crystal & symmetry & case & method & remark & result \\
\hline
amorphous In-Ga-Zn-O (In:Ga:Zn = 1:1:2) & - & Zn atom (neighbours O at 1.90, 1.94 and 2.05 Å; H at 1.68 Å; nearest metal Zn at 2.74 Å; 1.68 Å from the defect) at an O vacancy holding two H (charge +2; as one H on metal and a hydroxyl; the missing O was bonded to 1 In, 1 Ga and 2 Zn; nearest metals Zn at 2.0 Å, Zn at 2.0 Å, In at 2.2 Å, Ga at 2.4 Å and Zn at 3.4 Å) & LAK ΔSCF on r2SCAN geometries & not checked against measurements; a learned potential made the glass; without the cell's charged background, about 0.2 eV higher per unit of positive charge & core-electron binding energy shift ΔCEBE of Zn 2p from the Zn mean in the defect-free film 0.46 eV \\
gas-phase electron-impact dissociative ionization MnBr(CO)3 + e⁻ → CO⁺ + MnBr(CO)2 + 2e⁻ & - & - & CCSD(T)//ωB97X-D3(BJ) & not checked against measurements; some of this molecule's thresholds have a large triples correction & 0 K thermochemical threshold energy 15.23 eV \\
CH3CH2O on Me-amd-precovered Ir(111) (2.5 Me-amd/nm²) & - & 1.61 nm² cell, Me-amd: N,N'-dimethylacetamidinate & RPBE//rev-vdW-DF2 & the same calculation in rev-vdW-DF2 missed its lab check on clean surfaces; the clean surface's cell may differ in width & shift in adsorption energy vs. the clean surface (positive if weaker) 0.18 eV \\
tetragonal P42/nmc ZrO2 co-doped with Y on 3.12% of cation sites and H on 1.56% of anion sites & - & stress-free, Zr31YO63H SQS supercell, one configuration & r2SCAN+rVV10 & - & effective coordination number (ECN) of H 2.9; mean interatomic distance from H to its bonded neighbors 2.182 angstrom \\
Ge4SeS3 & P-1 & interstitial Li, an ordered alloy & r2SCAN+rVV10 & - & Li–S nearest-neighbour bond length for charge +1 2.32 angstrom \\
gas-phase reaction Pd(PF3)4 → Pd(PF3)3 + PF3 & - & - & a collision-limit estimate on CCSD(T)//PBE0-D3(BJ) & not checked against measurements & upper-bound log10 k(p→∞) at 200 °C, with k in s⁻¹ 10.4; upper-bound log10 k(p→∞) at 300 °C, with k in s⁻¹ 12.1 \\
Ga on Si's site near the interface of amorphous SiO2 on amorphous InGaZnO4 & - & 5.7 Å into the amorphous SiO2 from interface 1, at a site bonded to 4 O & HISS & one site in one model; the same calculation in HSE06 missed its lab check & ε(0/-1) − E_VBM, a-InGaZnO4 1.11 eV \\
a Si dangling bond (backed by three O) near the interface of SiO2 on Si(001) & - & 3.1 Å into the amorphous SiO2 from interface 1, total charge 0, reaction: Si• + HCl → Si-Cl + H & r2SCAN+rVV10 + transition-state theory with a kT/h prefactor & one path at one site in one model; not checked against measurements & common logarithm of the forward rate coefficient in s⁻¹, with zero-point correction, at 125 °C 8.4; common logarithm of the forward rate coefficient in s⁻¹, with zero-point correction, at 400 °C 10.5; decadic logarithm of the ZPVE-corrected rate constant of the reverse reaction in s⁻¹ at 125 °C 2.5; decadic logarithm of the ZPVE-corrected rate constant of the reverse reaction in s⁻¹ at 400 °C 7.0 \\
reaction [Ru(C10H12N2O8)(H2O)]⁻(aq) ⇌ [Ru(C10H12N2O8)(OH)]²⁻(aq) + H⁺(aq) & - & ligand, in any protonation state: ethylenediaminetetraacetate & r2SCAN-D4/SMD//B3LYP-D4 with no outer waters and a literature proton hydration energy & the same calculation in ωB97M-V/SMD missed its lab check; the method's mean absolute error on like measurements is 4.0 log units & pKa value at 25 °C 10.8 \\
dicobalt hexacarbonyl tert-butylacetylene adsorbed on fluorinated bixbyite In2O3(111), with 3.4 bridging F per nm² & - & intact molecule, surface coverage 0.56 nm^-2 & HSE06-D3//r2SCAN+rVV10 & not checked against measurements & adsorption energy E_ads (negative = exothermic) -1.22 eV \\
amorphous In-Ga-Zn-O (In:Ga:Zn = 1:2:1) & - & Ga atom (bonded to 5 O at 1.83 to 2.08 Å), quenched structure 6, no defects & r2SCAN with semicore states & such values missed their lab check; a learned potential made the glass & C_Q(⁷¹Ga) -20.7 MHz \\
gas-phase ion-pair formation e⁻ + Cr(CO)4(NMe3) → Cr(CO)4⁻ + NMe3⁺ + e⁻ & - & - & PBE0-D3(BJ)//ωB97X-D3(BJ) & not checked against measurements & 0 K thermochemical threshold energy 7.24 eV \\